{"formula": "InGa3Se2S2", "sg": "P3m1", "case": "Sb substituting for Se (site 1 of 2), 1 in 8", "xc": "DFT (PBE)", "remark": "doubtful", "net spin magnetization integrated over the cell [Bohr magnetons]": 0.001, "highest spin moment of any atom [Bohr magnetons]": 0.000}
{"formula": "KFeCl4", "sg": "P21/c", "case": "neutral Cl vacancy (site 2 of 4), 24-atom cell", "xc": "DFT-LDA", "net spin magnetization integrated over the cell [Bohr magnetons]": 19, "highest spin moment of any atom [Bohr magnetons]": 3.754}
{"formula": "Ba₂HfZrO₆", "sg": "Fm-3m", "case": "vanadium-for-Zr substitution, doped with 14.3% vanadium", "xc": "DFT (PBE)", "net spin magnetization integrated over the cell [Bohr magnetons]": 0.996, "highest spin moment of any atom [Bohr magnetons]": 0.933}
{"formula": "TiSn2S3Se3", "sg": "P3m1", "case": "Bi substituting for Sn (site 2 of 2), 1 in 8", "xc": "hybrid DFT (HSE06)", "remark": "doubtful", "net spin magnetization integrated over the cell [Bohr magnetons]": 0.500, "highest spin moment of any atom [Bohr magnetons]": 0.058}
{"formula": "SnGe₃Si₂N₈", "sg": "Pm", "case": "neutral vacant N site (site 2 of 8), 28-atom host supercell", "xc": "DFT (PBE)", "remark": "doubtful", "net spin magnetization integrated over the cell [Bohr magnetons]": 0.457, "highest spin moment of any atom [Bohr magnetons]": 0.148}
{"formula": "greenockite (CdS)", "case": "Mn-for-Cd substitution, doped with 25% manganese", "xc": "DFT-LDA", "net spin magnetization integrated over the cell [Bohr magnetons]": 5, "highest spin moment of any atom [Bohr magnetons]": 4.207}
{"formula": "ZrO2", "sg": "P42/nmc", "case": "V substituting for Zr, 1 in 8", "xc": "DFT (PBE)", "net spin magnetization integrated over the cell [Bohr magnetons]": 1, "highest spin moment of any atom [Bohr magnetons]": 0.935}
{"formula": "Al₂Se₃", "sg": "Cc", "case": "Sb-for-Se substitution (site 1 of 3), doped with 5.56% antimony", "xc": "PBEsol+D3", "remark": "doubtful", "net spin magnetization integrated over the cell [Bohr magnetons]": 0.333, "highest spin moment of any atom [Bohr magnetons]": 0.284}
{"formula": "chalcopyrite MgSiN₂", "sg": "I-42d", "case": "neutral N self-interstitial, 32-atom host supercell", "xc": "DFT-LDA", "net spin magnetization integrated over the cell [Bohr magnetons]": 1, "highest spin moment of any atom [Bohr magnetons]": 0.283}
{"formula": "Pb₂ZrTiO₆", "sg": "P4mm", "case": "neutral vacant O site (next to 1 Ti), 30-atom host supercell", "xc": "HSE03", "remark": "doubtful", "net spin magnetization integrated over the cell [Bohr magnetons]": 0.499, "highest spin moment of any atom [Bohr magnetons]": 0.216}
{"formula": "wolframite InTaO₄", "sg": "P2/c", "case": "neutral vacant In site, 24-atom host supercell", "xc": "DFT (PBE)", "net spin magnetization integrated over the cell [Bohr magnetons]": 3, "highest spin moment of any atom [Bohr magnetons]": 0.642}
{"formula": "Mo₄SSe₇", "sg": "P3m1", "case": "neutral vacant Mo site (site 2 of 4), 36-atom host supercell", "xc": "PBE+D3(BJ)", "remark": "doubtful: the moment doesn't fit the electron count, so bands are partly filled on this k-mesh", "net spin magnetization integrated over the cell [Bohr magnetons]": 0.740, "highest spin moment of any atom [Bohr magnetons]": 0.124}